{"formula": "LuFe6Ga6 intermetallic", "sg": "Immm", "xc": "r2SCAN", "magnetic moment at the Lu site [Bohr magnetons]": -0.15}
{"formula": "vanadium ruthenium boride (V2RuB2)", "sg": "P4/mbm", "xc": "r2SCAN", "magnetic moment at the V site [Bohr magnetons]": 0.25, "magnetic moment at the Ru site [Bohr magnetons]": 0.13}
{"formula": "EuAl2Si2O8", "sg": "P-3c1", "xc": "r2SCAN", "magnetic moment at the Eu site [Bohr magnetons]": 6.83}
{"formula": "Co2PdPt6 intermetallic", "sg": "C2/m", "xc": "r2SCAN", "magnetic moment at the Co site [Bohr magnetons]": 2.29, "magnetic moment at the Pd site [Bohr magnetons]": 0.31}
{"formula": "LaCo intermetallic", "sg": "R-3m", "xc": "r²SCAN+rVV10", "magnetic moment at the La site [Bohr magnetons]": 0.07, "magnetic moment at the Co site [Bohr magnetons]": 1.72}
{"formula": "lithium titanium vanadium sulfide (Li2TiV2S6)", "sg": "C2/m", "xc": "r2SCAN", "magnetic moment at the Ti site [Bohr magnetons]": 0.22, "magnetic moment at the V site [Bohr magnetons]": 1.66}
{"formula": "K2CaNpF8", "sg": "I-4m2", "xc": "r²SCAN+U", "magnetic moment at the Np site [Bohr magnetons]": 2.65}
{"formula": "C22H36CuN6O12", "sg": "P-1", "xc": "r²SCAN+rVV10", "magnetic moment at the Cu site [Bohr magnetons]": 0.71}
{"formula": "lithium neptunium nitride (LiNpN2)", "sg": "I4_1/amd", "xc": "r2SCAN", "magnetic moment at the Np site [Bohr magnetons]": 1.97, "magnetic moment at the N site [Bohr magnetons]": -0.19}
{"formula": "SrVMnP2", "sg": "I-4m2", "xc": "r2SCAN", "magnetic moment at the V site [Bohr magnetons]": -1.44, "magnetic moment at the Mn site [Bohr magnetons]": 3.47, "magnetic moment at the P site [Bohr magnetons]": 0.04}
{"formula": "BaCaRh2Si2", "sg": "P4mm", "xc": "r²SCAN+rVV10", "magnetic moment at the Ba site [Bohr magnetons]": 0.04}
{"formula": "Co4ZnSi3", "sg": "R3", "xc": "r2SCAN", "magnetic moment at the Si site [Bohr magnetons]": -0.03}